First-principles data

We ran r²SCAN on LaRu2Ge2 in I4/mmm and found that its formation energy per atom is -0.7 eV per atom.

We ran r2SCAN+rVV10 on AgVP₂S₆ in P1 and found that its formation energy per atom is -0.5 eV per atom.

We ran r2SCAN+U on SnV₃O₈ in P1 and found that its formation energy per atom is -2.3 eV per atom.

When Ti2VPt5 in Ibam is calculated with r²SCAN, the formation energy per atom is -0.9 eV per atom.

We ran r2SCAN+rVV10 on β-Y₂Si₂O₇ and found that its formation energy per atom is -3.5 eV per atom.

We ran r²SCAN on Sr₃ZnTa₂O₉ in P-3m1 and found that its formation energy per atom is -3.1 eV per atom.

We ran r²SCAN on HoTiGe in P4/nmm and found that its formation energy per atom is -0.8 eV per atom.

We ran r²SCAN on Al₆C₃N₂ in R-3m and found that its formation energy per atom is -0.6 eV per atom.

When KSc₂F₇ in Cmmm is calculated with r²SCAN, the formation energy per atom is -4.1 eV per atom.

When LaYO₃ in Ibca is calculated with HSE06, the formation energy per atom is -3.6 eV per atom.

We ran r²SCAN on Al₆Ge₅ in R-3c and found that its formation energy per atom is 0.0 eV per atom.

When NaScCl₄ in Pbcn is calculated with r2SCAN+rVV10, the formation energy per atom is -2.4 eV per atom.

We ran r2SCAN+rVV10 on TmNiI in P-3m1 and found that its formation energy per atom is -1.0 eV per atom.

We ran r²SCAN on Cs₃Ag₃As₂ in R-3m and found that its formation energy per atom is -0.4 eV per atom.

When AgCr2S4 in Fd-3m is calculated with r²SCAN, the formation energy per atom is -0.8 eV per atom.

When ordered TlTe₀.₅S₁.₅ in Pnma is calculated with r2SCAN+rVV10, the formation energy per atom is -0.3 eV per atom.

We ran r²SCAN on KLiBeH₄ in Pnma and found that its formation energy per atom is -0.3 eV per atom.

When FeCo3 in Fm-3m is calculated with r²SCAN, the formation energy per atom is -0.1 eV per atom.

When Sr2ZnTeO6 in I4/m is calculated with r²SCAN, the formation energy per atom is -2.2 eV per atom.

We ran r²SCAN on Th₃Co₂Tl₂ in Cmmm and found that its formation energy per atom is -0.2 eV per atom.

When Zr₂CuSb₃ in P-4m2 is calculated with r²SCAN, the formation energy per atom is -0.5 eV per atom.

When HgBeS₂ in I-42d is calculated with r²SCAN, the formation energy per atom is -0.7 eV per atom.

When YSc₃O₆ in P2₁/m is calculated with r²SCAN, the formation energy per atom is -3.8 eV per atom.

We ran HSE06 on Gd3ScO6 in Ia-3 and found that its formation energy per atom is -3.6 eV per atom.

When ZrSnO₄ in Cmmm is calculated with r²SCAN, the formation energy per atom is -2.8 eV per atom.

We ran r²SCAN on HfZr5N4 in R-3m and found that its formation energy per atom is -1.6 eV per atom.

When CrVS₃ in P-1 is calculated with r²SCAN, the formation energy per atom is -1.1 eV per atom.

We ran r²SCAN on LaPdAu in Cmcm and found that its formation energy per atom is -0.9 eV per atom.

We ran r2SCANh on Cs₂PdH₆ in Fm-3m and found that its formation energy per atom is -0.3 eV per atom.

When GaSiO₃ in I4₁/a is calculated with r²SCAN, the formation energy per atom is -2.4 eV per atom.

We ran r²SCAN on ordered Na₀.₅Li₀.₅BNH₅ in P-1 and found that its formation energy per atom is -0.4 eV per atom.

When Fe₃NiAs₄ in Pm is calculated with r²SCAN, the formation energy per atom is -0.1 eV per atom.